First-principles data

We ran optB88-vdW//rev-vdW-DF2 on CH3CH(CH2)NC(CH3)NC(CH2)CH2 on Cu(111) (remark: the same calculation in rev-vdW-DF2 missed its lab check) and found that its formation energy w.r.t. CH4(g) + NH3(g) + H2(g) is 8.22 eV.
When the gas-phase reaction MoOF4 + Si(OH)(NH2)3 → MoO(OSi(NH2)3)F3 + HF (second reactant: a molecular model of a silanol on nitride; surface modeled: silicon nitride) is calculated with ωB97X-D3(BJ), the H-F bond length in the second product (bond formed by the reaction) is 0.93 Å and the Mayer's bond order for the new hydrogen-fluorine bond in the second-listed product is 0.97.
We ran PBEsol ΔSCF on r2SCAN+rVV10 geometries on an F atom (in C4F5; bonded to C; F-C 1.36 Å; one of 4 alike) of reacted hexafluorobutadiene (split into C5H3F5 (with CH3 from the slab, with no bond to the surface) and F (on Si)) on amorphous SiO2 surface at a coverage of 4.1 Si-CH3 groups per nm² (areal coverage of 0.69 per square nanometer) (remark: not checked against measurements; one small patch, and a learned potential made the glass; other products may be lower) and found that its F 1s core-level shift relative to F bonded to C in gas-phase C4F6 (heavy-atom neighbor at 1.31 Å) is -2.61 eV.
When the reaction Cl* + H* → HCl(g) (recombinative desorption) at an adatom and the nearest rest atom (Ge-Cl and Ge-H) on Si(111)-2×2 with adatoms, otherwise clean (A = 1.54 nm² per surface cell) is calculated with transition-state theory on r2SCAN+rVV10 (remark: this method missed its lab check on barriers), the log10[k(400 °C)/s⁻¹] is 0.9, the log10[k(600 °C)/s⁻¹] is 3.8, the log10[k(800 °C)/s⁻¹] is 5.6 and the log10[k(1000 °C)/s⁻¹] is 6.8.
We ran PBEsol on rescaled r2SCAN geometries on a freestanding 1.73-nm-thick (0001)-oriented thin film of Os (P63/mmc) (8-atomic-layer-thick film) (remark: not checked against measurements) and found that its excess energy with respect to bulk at 0 K is 0.342 eV atom⁻¹ and its excess energy normalized by the nominal surface area at 0 K is 3.39 J/m2.
When a near-interface Si dangling bond with three Si back-bonds at HfSiO4/Si(001) (0.6 Å into the Si from interface 1, the upper (001) face of Si against HfSiO4, total charge 0, reaction: Si• + H2O → Si-OH + H) is calculated with RPBE (remark: one path at one site in one model; the released atom ends up bonded, not free; an end point may not be fully relaxed; the path dips below its start; the path dips below its end; the reactants have a lower arrangement; the products have a lower arrangement; not checked against measurements), the reaction energy is 0.04 eV.
When tetragonal (P42/nmc) HfO2 with Ce on 6.25% of the cation sites (clamped to the polar phase's (111) plane at +1% biaxial strain, in its own lowest orientation, one quasi-random Hf30Ce2O64 cell) is calculated with r2SCAN (remark: the same calculation in r2SCAN+rVV10 missed its lab check; the tetragonal cell is distorted, and is tetragonal only on average), the average low-frequency dielectric constant at constant strain is 31.7, the clamped out-of-plane static dielectric constant, with the fourfold axis tilted about 55° from the normal is 25.6, the smallest principal component of the clamped static dielectric tensor is 18.9, the intermediate principal clamped static permittivity ε^S is 29.8 and the highest principal static relative permittivity at constant strain is 46.5.
We ran transition-state theory with Eckart tunneling on ωB97M-V//ωB97X-D3(BJ) (ωB97X-V for some structures) on the protolytic elimination of HF from MoF6 + HCOOH to form Mo(HCOO)F5 in the gas phase (remark: this method missed its lab check on rates) and found that its log10 k_HPL at 100 °C (k in cm³/molecule/s) is -20.6, its log10 k_HPL at 200 °C (k in cm³/molecule/s) is -19.2, its log10 k_HPL at 300 °C (k in cm³/molecule/s) is -18.2 and its log10 k_HPL at 400 °C (k in cm³/molecule/s) is -17.5.
We ran CCSD(T)//ωB97X-D3(BJ) on the dipolar dissociation (DD) channel e⁻ + GaI2 → I⁻ + [GaI]⁺ + e⁻ (gas phase) (remark: not checked against measurements) and found that its 0 K thermochemical threshold energy is 7.12 eV.
We ran PW6B95-D3(BJ)//ωB97X-D3(BJ) on the reactant complex of the gas-phase ligand exchange NiCp2 + AlCl3 → NiCpCl + AlCpCl2 (total spin 1) (remark: not checked against measurements) and found that its enthalpy at 298 K with respect to the infinitely separated reactants is -40.0 kJ/mol.
We ran ωB97M-V//ωB97X-D3(BJ) on the gas-phase dissociation Al(CF3)Cl⁻ → AlCl + CF3⁻ (remark: not checked against measurements) and found that its 0 K dissociation energy is 1.84 eV.
When gaseous SiH(NiPr2) (name: (diisopropylamido)hydridosilicon) is calculated with binary-encounter-Bethe (BEB) theory on Hartree-Fock orbitals with an ωB97M-V threshold (remark: not checked against measurements), the peak total electron-impact ionisation cross-section is 21.5 Å² and the electron energy E_max at peak ionization cross section is 72 eV.
We ran PW6B95-D3(BJ)//ωB97X-D3(BJ) on the vapor-phase ligand redistribution MoF6 + Al(N(CH3)2)3 → Mo(N(CH3)2)F5 + Al(N(CH3)2)2F (remark: not checked against measurements) and found that its 298 K enthalpy of the transition structure for elementary step 1 of 2 on the singlet PES relative to infinitely separated reactants is -32.6 kJ/mol.
We ran B3LYP-D4/C-PCM on Si(GeH3)(SiH3)(OH)-SiH3 in an aqueous medium (initial state, bond at the dash not yet attacked) and found that its r(Si–Si_leaving) is 2.345 Å.
When gaseous Fe(triaz)3 (triaz: 1,3-diisopropyltriazenido) is calculated with r2SCAN-D4//PBE0-D3(BJ) (remark: a ground state's spin is unsure), the energy of the sextet relative to the doublet is 40.8 kJ/mol and the energy of the quartet relative to the doublet is 48.5 kJ/mol.
When the etch step *Hf + *OH + HBr(g) → *Hf-Br + H2O(g) (HBr turning OH into H2O; once the site has reacted with 1 HBr) on clean m-HfO2(001) (surface area of 1.06 nm² per cell) is calculated with RPBE//r2SCAN+rVV10 (remark: not checked against measurements; a higher saddle may lie on the way; a lower path may exist; the reference surface relaxed to a lower form; the saddle covers only a later part of the step; the surface is metastable, as it has a lower form), the intrinsic barrier from the adsorbed state is 0.21 eV, the ΔETS (relative to the separated reactants) is 0.20 eV and the overall barrier height with desorption, max(Ej − Ei) for state j after state i is 0.21 eV.
We ran HSE06-D3(BJ)//r2SCAN+rVV10 on the reaction RuO3(OH)* + H2 → RuHO3* + H2O on Cu2O(100) with 5.6 bridging OH per nm² (a model of copper's native oxide), carrying the product of O-H* + RuO4 → O-RuO3(OH)* (A = 1.43 nm² per cell) (remark: not checked against measurements; its electronic state is in doubt; the precursor's own reaction is doubtful) and found that its final-state energy with products adsorbed, relative to reactants at infinite separation is -0.59 eV and its product desorption energy is 0.59 eV.
When F atom transfer from adsorbed SiF3N(CH3)2 to the Si-terminated NiSi2(111) surface, leaving SiF2N(CH3)2* is calculated with RPBE//rev-vdW-DF2 (remark: DFT didn't follow the whole path; the reactant is unbound in this method, so this means little), the activation energy from the adsorbed reactant is 0.99 eV.
We ran r2SCAN on an In atom (with a share of the trapped electrons; neighbours O at 2.12, 2.14, 2.27 and 2.38 Å; nearest metal Zn at 2.61 Å; 5.52 Å from the defect) at interstitial H (charge -1; as a hydroxyl; nearest metals In at 2.3 Å, Zn at 2.4 Å, Zn at 2.6 Å, In at 2.7 Å and Zn at 2.7 Å) in amorphous In-Zn mixed oxide with a molar In-to-Zn ratio of 1:3 (remark: a learned potential made the glass; it may ionize in a larger cell; metals trap two of the electrons, and in HSE06 such forms are almost never as stable as charge +1) and found that its sphere-projected s population difference for the same atom (defective minus defect-free) is 0.16.
We ran r2SCAN ΔSCF on r2SCAN+rVV10 geometries on a surface Al atom (bonded to 6 Ni and 2 Al, and to N of the adsorbate; 0.6 Å above the adsorbate-free surface's top heavy atom) beside intact adsorbed HfCp(NMe2)3 on NiAl(110) (clean surface) (areal coverage of 1.08 per square nanometer) (remark: its lab check passed, but had no case like this; its calibration, in a metal, may not carry over) and found that its Al 2p3/2 core-electron binding energy (CEBE) from EF on a scale anchored to one measured line is 72.72 eV.
We ran DD-RSH-CAM on Ru_B in zinc-blende BP (F-43m) and found that its free-to-bound emission linewidth at room temperature (hole capture in charge state 0) is 0.34 eV.
When gaseous V(OiPr)⁻ (quartet, anion of: isopropoxovanadium) is calculated with ωB97X-D3(BJ), the Hirshfeld charge of the vanadium atom is -0.56 e, the q_Hirshfeld(OiPr) is -0.44 e, the integrated spin density on the V atom (Hirshfeld partitioning) is 2.97 and the Hirshfeld spin population on the isopropoxide ligand is 0.04.
We ran HSE06 on r2SCAN+rVV10 geometries on polar orthorhombic (Pca21) ZrO2 with Gd on 6.25% of the cation sites, Sc on 6.25% of the cation sites and compensating vacancies on 3.12% of the O sites (stress-free, one quasi-random Zr28Gd2Sc2O62 cell, uniform polarization reversal with the polar and spacer layers swapping roles) (remark: not checked against measurements; a more distorted form of the stress-free polar phase is lower) and found that its ferroelectric switching barrier is 19.3 meV per formula unit.
We ran HSE06 ΔSCF on r2SCAN geometries on O_As in zinc-blende AlAs (F-43m) (charge +1, atom: As with 4 Al at 2.39 to 2.49 Å, 4.6 Å from the defect) (remark: such values missed their lab check) and found that its change in arsenic 3d binding energy from its perfect-crystal value is 0.50 eV.
We ran optB88-vdW on rev-vdW-DF2 geometries on an ordered monolayer of the thiol C8H18S (R-SH → RS* + H*, R = octyl, H* on a surface anion) on bare monoclinic WO3(001) (3.69 molecules per nm², 2 per cell) (remark: not checked against measurements; protons moved, so the layer isn't quite the equation's product) and found that its energy change per molecule on reaction of the gas with the uncoated surface (negative if energy is released) is -1.87 eV.
When the reaction ScBr3* → Sc vacancy + ScBr3(g) at a top Sc atom (originally bonded to 5 F) on fivefold site on the (100) surface of ScF3 (surface area of 1.62 nm² per cell) is calculated with rev-vdW-DF2//r2SCAN+rVV10 (remark: not checked against measurements; a state may be metastable; the vacancy's form may be peculiar to r2SCAN+rVV10), the E_des(etch product) is 4.50 eV.
When the reaction Si-F + HBr → Si-Br + HF of one molecule with one Si-F bond in fluorosilicate glass (SiOF) with 7% F (modelled as Si36F8O68) (at one 1.59 Å bond picked for a low transition state, with the attacked Si bonded to 1 F and 3 O, and the leaving F to 1 Si, in the product) is calculated with r2SCAN+rVV10 (remark: the glass is a bond-switching model), the attacked-Si Bader charge is 3.14 e and the Bader charge q of the Br from the incoming molecule is -0.69 e.
When the O-site F dopant in amorphous InGaZnO (In/Ga/Zn = 5/1/6) (nearest neighbors of the original O atom: Zn (2.02 Å), In (2.14 Å), Zn (2.24 Å), In (2.36 Å), EF = EC, vs. ½F2 and ½O2) is calculated with HSE06 (relaxed in HSE06) (remark: a learned potential made the glass; not checked against measurements; one site in one model; the ion has left its site, so it's more like an interstitial near a neutral vacancy), the charged-state formation energy (q = -1) is -0.01 eV.
When the reaction O-H* + AlMe2Cl → O-AlMeCl* + CH4 (first ligand exchange) on hydroxylated monoclinic ZrO2(-111), with 4.5 bridging OH per nm² (1.33 nm² cell) is calculated with r2SCAN+rVV10, the d(H–C) at the TS (bond formed) is 1.52 Å, the d(Al–O) at the TS (bond formed) is 1.84 Å, the R(O-H) in the transition-state geometry, bond broken is 1.13 Å, the R(Al-C) in the transition-state geometry, bond broken is 2.19 Å and the lower bound on the size of the imaginary frequency along the reaction coordinate at the TS is 1001 cm-1.
When LaAuSn (P63mc) (after r2SCAN structural relaxation) is calculated with PBEsol + Boltzmann transport with a constant mean free path (remark: the same calculation in r2SCAN missed its lab check; its Fermi surface is small, so slight doping could change this greatly), the ordinary low-field Hall coefficient RH for B ∥ a at 295 K (negative for electrons) is -31.5 ×10⁻¹⁰ m³/C, the ordinary Hall resistivity per unit field ρH/B at 295 K for weak B along c (negative for electron-like conduction) is 134 ×10⁻¹⁰ m³/C and the 295 K ordinary Hall coeff. (low field, avg. over directions, − for electrons, + for holes) is 23.6 ×10⁻¹⁰ m³/C.
We ran CCSD(T)//ωB97X-D3(BJ) on the gas-phase DEA reaction CH2CN + e⁻ → CHCN⁻ + H (parent molecule: cyanomethyl radical) (remark: not checked against measurements) and found that its 0 K thermochemical threshold energy is 2.46 eV.
We ran LAK on r2SCAN geometries on an O atom (bonded to 2 Ga and 1 Zn; 2.74 Å from the defect) at an O vacancy holding two H (charge +2; as one H on metal and a hydroxyl; the missing O was bonded to 2 Ga and 2 Zn; nearest metals Ga at 1.8 Å, Zn at 2.6 Å, Zn at 2.9 Å, Ga at 3.0 Å and Zn at 3.1 Å) in amorphous Ga-Zn mixed oxide with a molar Ga-to-Zn ratio of 1:1 (remark: such values missed their lab check; a learned potential made the glass) and found that its ¹⁷O quadrupolar coupling constant C_Q is 5.45 MHz.